At the PBE level, monoclinic PbGeSiO₆ (space group P2) shows a mean distance from the Pb site to its 4 nearest neighbours of 2.070 Å. According to r2SCAN, monoclinic Pb₅Ge₇ (space group C2) has a mean distance from the Pb site to its 4 nearest neighbours of 3.093 Å. At the PBEsol level, monoclinic Pb₂Ge₃Si₃ (space group Cm) shows a mean distance from the Pb site to its 4 nearest neighbours of 2.728 Å. At the PBE level, monoclinic Pb₂ZnSSe₂ (space group Cm) shows a mean distance from the Pb site to its 4 nearest neighbours of 3.007 Å. According to PBE, monoclinic Pb₂STe (space group C2/m) has a mean distance from the Pb site to its 4 nearest neighbours of 3.048 Å. At the PBEsol level, monoclinic Pb₄S₃Te (space group Cm) shows a mean distance from the Pb site to its 4 nearest neighbours of 2.930 Å. At the r2SCAN level, PbGeSi2O8 (space group C2) shows a mean distance from the Pb site to its 4 nearest neighbours of 2.063 Å. At the PBEsol level, monoclinic HfPbSi₄N₈ (space group Pm) shows a mean distance from the Pb site to its 4 nearest neighbours of 2.126 Å.